## Sc3B5N8 (P3m1)
LDA results
N(E) within ~0.4 eV of E_F: 0.298 states/eV per atom

## nickel oxide (P4/nmm), at the lattice parameters of SnO
vdW-DF2 results
N(E) within ~0.4 eV of E_F: 0.909 states/eV per atom
DOS spin polarization near E_F: -62.68 %
maximum local spin moment: 1.104 μB
lab value: unstrained NiO (Fm-3m): ordered moment = 2 μB (for Ni, bulk)